First-principles data

| Compound | Space group | System | Method | Remark | Result |
|---|---|---|---|---|---|
| Ni2Ir2ZrHf | No. 6 | - | PET-OMat-S (machine-learned potential) | - | average volume per atom 15.9 A^3/atom |
| Hf3Si2 | No. 127 | Pd substitutional on Si, 1-in-12 replacement | HISS | - | DOS near E_F (about ±0.4 eV) 0.496 states/eV per atom |
| CuPtTe4 | No. 10 | - | r²SCAN | - | a 5.314 Å; cell length b 3.996 Å; cell length c 7.110 Å |
| (0001)-oriented AlCo2Fe2 surface | No. 166 | film thickness 12.4 Å | PBEsol | - | mean nearest-neighbor separation 2.367 Å; film thickness measured between the outermost atomic centers 11.14 Å; minimum nearest-neighbour distance 2.310 Å |
| GaPbBO4 | No. 62 | Ge substitutional on Ga, 1-in-4 replacement | PBEsol | - | energy of substitution 1.86 eV |
| Chevrel-phase Mo6YSe8 | - | neutral Mo antisite on the Se site (next to 4 Mo), supercell size: 30 atoms, reference: pure elements | r2SCAN+rVV10 | - | defect formation energy 4.61 eV |
| Al2WTi3 | No. 123 | neutral Ti antisite on the W site, cell size N_atoms = 24 | r2SCAN+D3(BJ)-ATM | - | DOS near E_F (about ±0.4 eV) 0.736 states/eV per atom |
| Nb3TaO10 | No. 1 | F substitutional on O (site 2 of 10), 1-in-20 replacement | r²SCAN | - | theoretical maximum gap around the Fermi energy 2.328 eV; theoretical occupied-unoccupied gap 0.000 eV |
| AgScSrTe2Se | No. 36 | - | HSE06 | - | theoretical band-gap energy 1.22 eV |
| (001)-oriented NiY6Br10 surface | No. 2 | film thickness 8.3 Å | HSE06 | - | theoretical band-gap energy 1.22 eV |
| Ni2Ca2Ge | - | film, in (100) orientation,, thickness t ≈ 9 Å (ordered-cell indices) | vdW-DF-cx | doubtful | DOS near E_F (about ±0.2 eV) 0.617 states/eV per atom |
| Co2Fe3Mn | No. 65 | - | PET-OMat-S (machine-learned potential) | - | average volume per atom 11.5 A^3/atom |
| Ca4PbTe5 | I4/mmm | (100) surface, 9.0 Å film | PET-MAD-S 1.6 (machine-learned potential) | - | surface energy per unit area 0.57 J m⁻² |
| Sr2RhZn | R3m | (11-20) surface, 8.6 Å film | r²SCAN | - | surface energy per unit area 0.69 J m⁻² |
| BaNiGe | Pnma | (100) surface, 11.7 Å film | HSE06 | - | vacuum work function 2.62 eV |
| BaCoO3 | Cmcm | (100) surface, 5.7 Å film | vdW-DF-C09 | doubtful | vacuum work function 3.02 eV |